Task: estimate the vdW-DF result for Ir2PdPtO8 (Immm, no. 71) (remark: doubtful: the cell and its end members may not have kept one structure).
Answer: ΔH_mix relative to IrPdO4 (Cmmm) and IrPtO4 (Cmmm) -2.250 meV/atom